Relaxed structures from a DFT study of interstitial Ag at the Frank partial of interstitial type in Si (Fd-3m)

They can include metastable forms and reference structures, such as a clean host or a free molecule. Learned potentials proposed many of the starting structures, and made any amorphous part.

The host after the guest has left (Si624), relaxed in r2SCAN:
624
Lattice="20.0514 -20.3168 -0.0005 20.2121 20.3168 -0.0013 0 0 15.3992" pbc="T T T"
Si 25.361 -12.399 0.013
Si 25.376 -10.056 0.042
Si 18.655 -9.759 0.021
Si 14.137 -9.141 0.015
Si 20.902 -9.015 0.032
Si 14.147 -6.755 0.046
Si 30.089 4.311 0.037
Si 25.579 6.786 0.044
Si 18.806 9.014 0.03
Si 25.591 9.181 0.005
Si 21.054 9.766 0.014
Si 14.327 10.045 0.045
Si 14.338 12.388 0.011
Si 27.661 -9.53 0.077
Si 27.651 -7.147 0.08
Si 20.93 -6.667 0.062
Si 29.911 -6.561 0.07
Si 23.206 -5.982 0.069
Si 16.382 -5.891 0.063
Si 29.93 -4.156 0.062
Si 23.274 -3.612 0.091
Si 16.396 -3.513 0.107
Si 25.542 -2.857 0.092
Si 11.804 -2.81 0.12
Si 18.676 -2.737 0.108
Si 25.809 -0.469 0.116
Si 21.065 2.74 0.107
Si 23.35 3.518 0.098
Si 16.464 3.597 0.123
Si 23.348 5.9 0.057
Si 16.506 5.972 0.085
Si 9.781 6.553 0.118
Si 18.785 6.663 0.066
Si 12.047 7.131 0.101
Si 12.043 9.512 0.077
Si 18.731 -0.366 0.171
Si 21.012 0.367 0.159
Si 14.175 2.889 0.153
Si 28.093 2.987 0.168
Si 9.76 4.158 0.169
Si 14.181 0.469 0.268
Si 11.918 -0.296 0.423
Si 29.256 0.944 0.821
Si 8.292 -1.336 1.478
Si 6.004 -1.135 1.606
Si 33.552 1.176 1.62
Si 35.769 -1.923 1.747
Si 33.642 -1.084 1.684
Si 5.938 1.125 1.665
Si 22.075 18.348 1.746
Si 19.726 -19.148 1.775
Si 6.385 -4.762 1.848
Si 8.504 -3.63 1.846
Si 3.825 1.953 1.755
Si 37.791 1.981 1.77
Si 22.127 16.006 1.841
Si 19.927 19.157 1.77
Si 24.117 -16.066 1.877
Si 17.562 -15.993 1.863
Si 19.757 -15.203 1.871
Si 26.445 -13.257 1.937
Si 13.122 -13.129 1.907
Si 19.76 -12.871 1.908
Si 15.299 -12.19 1.914
Si 21.995 -12.144 1.921
Si 15.296 -9.841 1.94
Si 10.818 -9.555 1.911
Si 10.861 -7.18 1.899
Si 33.32 -4.734 1.889
Si 35.609 -4.233 1.865
Si 31.301 1.587 1.873
Si 6.363 4.735 1.899
Si 33.39 4.882 1.908
Si 28.851 7.248 1.923
Si 22.205 9.025 1.941
Si 28.891 9.62 1.912
Si 24.43 9.89 1.926
Si 17.707 12.149 1.913
Si 24.435 12.248 1.89
Si 19.941 12.881 1.896
Si 26.616 13.23 1.875
Si 13.249 13.255 1.929
Si 19.933 15.213 1.858
Si 28.743 -10.448 2.007
Si 22.02 -9.808 1.954
Si 24.296 -9.18 1.969
Si 17.522 -9.001 1.951
Si 30.997 -7.494 1.989
Si 24.322 -6.815 1.991
Si 17.537 -6.642 1.984
Si 26.603 -6.186 2.006
Si 12.986 -6.023 1.976
Si 19.8 -5.873 1.991
Si 26.638 -3.771 2.005
Si 12.974 -3.589 2.034
Si 19.842 -3.51 2.023
Si 28.923 -3.122 2.044
Si 22.135 -2.782 2.016
Si 15.238 -2.735 2.04
Si 24.534 0.304 1.998
Si 24.525 2.714 2.007
Si 17.613 2.793 2.048
Si 19.905 3.522 2.025
Si 26.769 3.633 2.034
Si 31.268 3.872 2.008
Si 19.931 5.886 1.992
Si 26.737 6.065 1.978
Si 13.115 6.198 2.029
Si 22.194 6.662 1.976
Si 15.396 6.817 2.006
Si 8.698 7.49 2.027
Si 15.416 9.18 1.971
Si 17.691 9.813 1.951
Si 10.957 10.44 1.998
Si 22.218 -0.404 2.059
Si 17.585 0.417 2.101
Si 10.796 3.151 2.128
Si 13.077 3.792 2.069
Si 15.315 -0.342 2.163
Si 10.875 0.715 2.424
Si 29 -0.686 2.509
Si 8.82 -0.066 3.339
Si 5.024 -1.924 3.554
Si 30.952 0.077 3.611
Si 7.143 1.595 3.582
Si 34.597 1.944 3.567
Si 20.73 -18.346 3.709
Si 32.596 -1.584 3.678
Si 2.868 -1.159 3.661
Si 36.8 -1.141 3.675
Si 2.82 1.153 3.683
Si 36.758 1.175 3.674
Si 18.893 18.356 3.688
Si 20.829 -16.004 3.792
Si 23.047 -15.267 3.805
Si 16.49 -15.223 3.806
Si 23.082 -12.953 3.843
Si 16.445 -12.899 3.833
Si 18.656 -12.095 3.839
Si 11.964 -10.205 3.842
Si 9.711 -6.529 3.814
Si 5.179 -4.213 3.763
Si 9.729 -4.141 3.795
Si 32.252 -3.87 3.818
Si 7.447 3.878 3.819
Si 34.541 4.238 3.813
Si 32.136 7.754 3.834
Si 27.744 10.266 3.839
Si 21.055 12.108 3.824
Si 27.787 12.629 3.809
Si 23.265 12.92 3.811
Si 16.614 12.959 3.83
Si 23.224 15.242 3.771
Si 16.637 15.275 3.789
Si 18.853 16.012 3.776
Si 25.362 -12.396 3.863
Si 25.379 -10.053 3.891
Si 18.662 -9.753 3.872
Si 27.663 -9.522 3.926
Si 14.128 -9.148 3.868
Si 20.91 -9.006 3.882
Si 27.659 -7.138 3.927
Si 14.144 -6.76 3.899
Si 20.937 -6.655 3.912
Si 29.922 -6.556 3.928
Si 23.216 -5.966 3.92
Si 16.381 -5.892 3.912
Si 29.937 -4.154 3.945
Si 23.266 -3.588 3.944
Si 21.066 2.741 3.948
Si 23.352 3.513 3.924
Si 29.953 4.272 3.888
Si 23.347 5.899 3.9
Si 16.506 5.971 3.932
Si 29.981 6.637 3.867
Si 18.786 6.662 3.913
Si 25.572 6.801 3.894
Si 12.047 7.135 3.947
Si 18.807 9.014 3.877
Si 25.586 9.191 3.859
Si 12.042 9.518 3.921
Si 21.054 9.766 3.861
Si 14.327 10.047 3.89
Si 14.337 12.391 3.852
Si 16.397 -3.514 3.955
Si 25.556 -2.877 3.954
Si 11.804 -2.809 3.969
Si 18.679 -2.737 3.951
Si 25.553 -0.451 4.036
Si 18.743 -0.366 4.007
Si 21.033 0.368 3.976
Si 14.176 2.887 4
Si 27.92 2.864 3.976
Si 16.464 3.596 3.97
Si 9.761 4.158 4.018
Si 9.782 6.554 3.966
Si 14.18 0.468 4.114
Si 27.811 0.335 4.24
Si 11.916 -0.296 4.272
Si 8.29 -1.335 5.328
Si 6.001 -1.136 5.457
Si 5.941 1.125 5.513
Si 33.695 1.158 5.523
Si 31.414 1.375 5.518
Si 19.7 -19.149 5.629
Si 35.87 -1.952 5.635
Si 33.777 -1.103 5.595
Si 3.829 1.952 5.604
Si 37.754 1.975 5.625
Si 22.065 18.349 5.591
Si 19.913 19.156 5.613
Si 24.118 -16.066 5.726
Si 17.568 -15.998 5.723
Si 19.762 -15.208 5.727
Si 13.094 -13.193 5.749
Si 6.383 -4.758 5.699
Si 33.336 -4.746 5.734
Si 35.628 -4.252 5.72
Si 8.503 -3.628 5.696
Si 6.363 4.734 5.747
Si 33.322 4.798 5.735
Si 24.432 12.251 5.742
Si 19.942 12.88 5.744
Si 26.613 13.234 5.728
Si 19.933 15.212 5.705
Si 22.126 16.007 5.69
Si 26.446 -13.257 5.786
Si 19.76 -12.875 5.76
Si 15.276 -12.222 5.76
Si 21.994 -12.148 5.771
Si 15.284 -9.866 5.788
Si 22.017 -9.812 5.804
Si 10.814 -9.554 5.765
Si 24.292 -9.186 5.818
Si 17.512 -9.014 5.799
Si 31.006 -7.502 5.838
Si 10.86 -7.179 5.751
Si 24.314 -6.822 5.842
Si 17.529 -6.653 5.833
Si 12.984 -6.023 5.826
Si 19.793 -5.88 5.84
Si 31.199 3.684 5.751
Si 19.929 5.886 5.84
Si 26.723 6.068 5.828
Si 22.192 6.66 5.822
Si 28.832 7.257 5.793
Si 22.203 9.025 5.789
Si 15.419 9.179 5.816
Si 28.886 9.628 5.775
Si 17.692 9.813 5.798
Si 24.426 9.894 5.779
Si 10.96 10.434 5.846
Si 17.709 12.15 5.757
Si 13.258 13.246 5.778
Si 28.745 -10.448 5.854
Si 26.594 -6.206 5.856
Si 26.627 -3.798 5.874
Si 12.974 -3.589 5.884
Si 19.826 -3.517 5.873
Si 28.903 -3.155 5.909
Si 22.116 -2.788 5.874
Si 15.237 -2.735 5.887
Si 22.141 -0.41 5.925
Si 24.411 0.349 5.946
Si 17.586 0.417 5.939
Si 24.48 2.748 5.875
Si 17.612 2.792 5.895
Si 19.903 3.522 5.87
Si 26.731 3.631 5.88
Si 13.079 3.789 5.915
Si 13.118 6.194 5.873
Si 15.398 6.816 5.853
Si 8.699 7.489 5.875
Si 15.316 -0.342 6.008
Si 10.797 3.15 5.976
Si 28.819 -0.711 6.21
Si 10.875 0.715 6.273
Si 8.82 -0.066 7.188
Si 30.822 0.034 7.291
Si 5.016 -1.923 7.403
Si 7.142 1.594 7.432
Si 32.529 -1.603 7.479
Si 2.857 -1.161 7.511
Si 2.821 1.151 7.526
Si 34.602 1.933 7.499
Si 20.731 -18.348 7.552
Si 20.835 -16.007 7.644
Si 5.177 -4.211 7.614
Si 9.728 -4.139 7.645
Si 36.853 -1.146 7.56
Si 36.768 1.166 7.565
Si 23.223 15.243 7.622
Si 16.648 15.262 7.644
Si 18.861 16.006 7.629
Si 18.934 18.35 7.56
Si 23.051 -15.269 7.656
Si 16.468 -15.231 7.65
Si 23.082 -12.956 7.692
Si 16.434 -12.908 7.681
Si 25.361 -12.4 7.712
Si 18.648 -12.102 7.688
Si 11.962 -10.223 7.687
Si 25.377 -10.057 7.74
Si 18.654 -9.761 7.721
Si 14.124 -9.16 7.715
Si 20.903 -9.014 7.731
Si 14.14 -6.768 7.746
Si 9.709 -6.527 7.664
Si 32.257 -3.895 7.656
Si 7.446 3.876 7.668
Si 29.97 4.168 7.691
Si 34.508 4.229 7.655
Si 29.997 6.567 7.691
Si 25.564 6.797 7.748
Si 32.13 7.729 7.674
Si 18.806 9.014 7.727
Si 25.582 9.19 7.71
Si 21.055 9.763 7.713
Si 14.331 10.039 7.738
Si 27.736 10.275 7.693
Si 21.053 12.106 7.674
Si 14.347 12.381 7.7
Si 27.783 12.635 7.662
Si 16.622 12.948 7.683
Si 23.263 12.921 7.664
Si 27.662 -9.532 7.776
Si 27.657 -7.15 7.777
Si 20.927 -6.663 7.762
Si 29.923 -6.58 7.775
Si 23.206 -5.977 7.77
Si 16.376 -5.898 7.761
Si 29.942 -4.18 7.789
Si 23.244 -3.601 7.799
Si 16.389 -3.519 7.805
Si 25.53 -2.896 7.807
Si 11.804 -2.808 7.819
Si 18.667 -2.741 7.802
Si 20.985 0.374 7.841
Si 21.045 2.746 7.805
Si 27.893 2.836 7.806
Si 23.323 3.529 7.795
Si 16.468 3.596 7.821
Si 23.335 5.91 7.758
Si 16.507 5.971 7.782
Si 9.782 6.55 7.814
Si 18.787 6.661 7.764
Si 12.05 7.122 7.792
Si 12.049 9.498 7.761
Si 25.502 -0.475 7.912
Si 18.713 -0.369 7.86
Si 14.177 2.889 7.851
Si 9.76 4.155 7.867
Si 27.757 0.312 8.016
Si 14.182 0.469 7.962
Si 11.918 -0.295 8.12
Si 8.288 -1.334 9.176
Si 6 -1.135 9.304
Si 31.248 1.258 9.303
Si 33.719 -1.137 9.41
Si 5.939 1.125 9.363
Si 33.57 1.12 9.398
Si 19.728 -19.152 9.482
Si 8.502 -3.627 9.546
Si 35.835 -1.956 9.471
Si 3.825 1.95 9.451
Si 37.792 1.976 9.484
Si 22.128 16.006 9.543
Si 22.076 18.348 9.455
Si 19.928 19.155 9.486
Si 24.118 -16.069 9.577
Si 17.565 -15.998 9.565
Si 19.759 -15.207 9.571
Si 26.443 -13.263 9.635
Si 13.076 -13.216 9.596
Si 19.759 -12.876 9.607
Si 15.262 -12.237 9.607
Si 21.993 -12.15 9.619
Si 15.276 -9.877 9.636
Si 10.813 -9.563 9.607
Si 17.505 -9.022 9.648
Si 10.859 -7.185 9.596
Si 6.382 -4.756 9.551
Si 33.342 -4.763 9.578
Si 35.63 -4.26 9.566
Si 31.169 3.599 9.6
Si 6.363 4.73 9.597
Si 33.293 4.766 9.582
Si 28.844 7.224 9.616
Si 22.202 9.025 9.645
Si 28.891 9.604 9.608
Si 24.427 9.889 9.634
Si 17.71 12.146 9.614
Si 24.432 12.248 9.594
Si 19.942 12.878 9.597
Si 13.262 13.23 9.622
Si 26.61 13.237 9.58
Si 19.936 15.21 9.559
Si 28.744 -10.46 9.703
Si 22.014 -9.814 9.653
Si 24.291 -9.191 9.667
Si 31.017 -7.555 9.662
Si 24.309 -6.827 9.692
Si 17.522 -6.66 9.682
Si 26.593 -6.218 9.706
Si 12.983 -6.027 9.674
Si 19.784 -5.888 9.69
Si 26.616 -3.806 9.722
Si 12.973 -3.591 9.733
Si 19.813 -3.524 9.724
Si 28.907 -3.184 9.736
Si 22.098 -2.796 9.727
Si 15.235 -2.737 9.739
Si 24.469 2.741 9.729
Si 19.903 3.524 9.735
Si 26.727 3.61 9.724
Si 19.928 5.888 9.696
Si 26.726 6.052 9.673
Si 13.117 6.196 9.727
Si 22.192 6.661 9.685
Si 15.398 6.814 9.704
Si 8.697 7.481 9.724
Si 15.418 9.177 9.668
Si 17.692 9.81 9.651
Si 10.966 10.398 9.684
Si 22.101 -0.418 9.774
Si 24.355 0.342 9.802
Si 17.577 0.418 9.799
Si 17.611 2.793 9.751
Si 10.797 3.15 9.827
Si 13.079 3.791 9.767
Si 15.31 -0.342 9.861
Si 28.741 -0.713 9.994
Si 10.876 0.715 10.122
Si 8.821 -0.066 11.037
Si 5.027 -1.922 11.257
Si 32.55 -1.644 11.335
Si 30.774 -0.098 11.263
Si 7.143 1.594 11.28
Si 34.596 1.931 11.313
Si 20.741 -18.347 11.409
Si 2.872 -1.159 11.367
Si 36.802 -1.15 11.41
Si 2.829 1.153 11.382
Si 36.76 1.164 11.388
Si 18.897 18.352 11.411
Si 20.83 -16.006 11.492
Si 23.047 -15.272 11.505
Si 16.47 -15.23 11.491
Si 23.078 -12.959 11.542
Si 16.435 -12.907 11.525
Si 18.648 -12.103 11.534
Si 11.961 -10.219 11.532
Si 9.71 -6.53 11.51
Si 5.178 -4.21 11.467
Si 9.729 -4.141 11.492
Si 32.259 -3.933 11.502
Si 7.447 3.877 11.519
Si 29.97 4.174 11.54
Si 34.514 4.229 11.488
Si 29.997 6.571 11.529
Si 32.128 7.735 11.519
Si 27.744 10.26 11.532
Si 21.053 12.107 11.527
Si 27.787 12.624 11.505
Si 16.618 12.949 11.536
Si 23.264 12.921 11.514
Si 23.224 15.242 11.474
Si 16.645 15.264 11.497
Si 18.858 16.007 11.48
Si 25.357 -12.408 11.561
Si 25.37 -10.068 11.589
Si 18.653 -9.763 11.569
Si 27.654 -9.548 11.623
Si 14.123 -9.158 11.563
Si 20.9 -9.018 11.58
Si 27.651 -7.173 11.625
Si 14.14 -6.767 11.595
Si 20.922 -6.668 11.611
Si 29.933 -6.668 11.587
Si 23.199 -5.985 11.62
Si 16.375 -5.898 11.612
Si 29.957 -4.311 11.561
Si 23.232 -3.61 11.649
Si 23.348 5.898 11.614
Si 16.505 5.972 11.635
Si 18.785 6.663 11.618
Si 25.582 6.778 11.606
Si 12.048 7.128 11.649
Si 18.805 9.014 11.581
Si 25.59 9.176 11.561
Si 12.045 9.507 11.623
Si 21.053 9.766 11.566
Si 14.329 10.039 11.591
Si 14.342 12.381 11.554
Si 16.389 -3.518 11.656
Si 25.514 -2.911 11.655
Si 11.804 -2.809 11.669
Si 18.668 -2.741 11.658
Si 18.715 -0.368 11.715
Si 20.989 0.369 11.71
Si 21.061 2.742 11.664
Si 27.897 2.828 11.655
Si 14.175 2.889 11.703
Si 23.351 3.515 11.672
Si 16.464 3.597 11.674
Si 9.761 4.156 11.718
Si 9.782 6.551 11.666
Si 25.415 -0.49 11.758
Si 27.629 0.305 11.792
Si 14.181 0.469 11.817
Si 11.918 -0.295 11.972
Si 8.296 -1.335 13.027
Si 29.158 -1 13.039
Si 31.344 1.384 13.141
Si 6.008 -1.135 13.158
Si 5.946 1.125 13.214
Si 33.627 1.141 13.226
Si 19.714 -19.149 13.326
Si 35.794 -1.947 13.341
Si 33.671 -1.122 13.297
Si 3.834 1.953 13.304
Si 37.774 1.977 13.321
Si 22.071 18.349 13.298
Si 19.921 19.156 13.324
Si 24.118 -16.066 13.427
Si 17.558 -15.996 13.413
Si 19.754 -15.208 13.421
Si 13.095 -13.183 13.439
Si 10.86 -7.182 13.444
Si 6.385 -4.761 13.398
Si 33.337 -4.764 13.435
Si 35.623 -4.254 13.418
Si 8.505 -3.629 13.395
Si 28.905 -3.341 13.441
Si 6.363 4.733 13.448
Si 33.323 4.808 13.416
Si 24.435 12.247 13.441
Si 19.94 12.88 13.448
Si 26.615 13.231 13.425
Si 19.933 15.212 13.41
Si 22.125 16.007 13.393
Si 26.444 -13.259 13.487
Si 19.755 -12.877 13.457
Si 15.278 -12.22 13.453
Si 21.989 -12.154 13.469
Si 15.283 -9.864 13.484
Si 22.01 -9.82 13.503
Si 10.816 -9.559 13.455
Si 24.285 -9.201 13.515
Si 17.511 -9.015 13.498
Si 31.004 -7.519 13.543
Si 24.301 -6.842 13.54
Si 17.527 -6.654 13.532
Si 26.581 -6.234 13.55
Si 12.985 -6.024 13.523
Si 19.789 -5.884 13.542
Si 31.206 3.695 13.452
Si 19.93 5.886 13.544
Si 26.749 6.029 13.535
Si 22.193 6.662 13.531
Si 28.856 7.225 13.466
Si 22.204 9.025 13.493
Si 15.416 9.18 13.522
Si 28.894 9.605 13.455
Si 17.69 9.813 13.503
Si 24.43 9.889 13.479
Si 17.707 12.149 13.466
Si 13.255 13.231 13.479
Si 28.742 -10.454 13.556
Si 26.596 -3.836 13.568
Si 12.974 -3.589 13.583
Si 19.824 -3.521 13.576
Si 22.11 -2.793 13.586
Si 15.236 -2.735 13.59
Si 22.139 -0.414 13.633
Si 24.517 2.699 13.6
Si 17.611 2.793 13.601
Si 19.903 3.522 13.583
Si 26.794 3.573 13.612
Si 13.078 3.792 13.619
Si 13.115 6.198 13.579
Si 15.396 6.817 13.557
Si 8.698 7.485 13.576
Si 10.96 10.423 13.551
Si 15.314 -0.341 13.714
Si 24.414 0.295 13.735
Si 17.583 0.417 13.655
Si 10.797 3.152 13.678
Si 10.877 0.716 13.974
Si 30.541 -0.151 14.679
Si 8.822 -0.066 14.89
Si 5.025 -1.924 15.103
Si 7.144 1.595 15.135
Si 32.397 -1.587 15.183
Si 2.868 -1.16 15.211
Si 36.822 -1.14 15.246
Si 2.827 1.153 15.227
Si 36.768 1.174 15.242
Si 34.611 1.956 15.155
Si 20.739 -18.345 15.25
Si 20.83 -16.004 15.34
Si 16.468 -15.222 15.343
Si 5.18 -4.213 15.313
Si 9.73 -4.143 15.343
Si 32.247 -3.897 15.344
Si 34.507 4.25 15.343
Si 23.225 15.242 15.321
Si 18.853 16.009 15.33
Si 18.909 18.353 15.253
Si 23.048 -15.267 15.355
Si 23.081 -12.954 15.392
Si 16.437 -12.899 15.378
Si 18.649 -12.099 15.386
Si 11.976 -10.188 15.383
Si 9.712 -6.531 15.361
Si 7.446 3.878 15.37
Si 30.045 6.66 15.392
Si 32.169 7.779 15.374
Si 27.746 10.261 15.38
Si 21.054 12.108 15.375
Si 27.789 12.624 15.354
Si 23.265 12.92 15.361
Si 16.614 12.956 15.387
Si 16.637 15.272 15.35
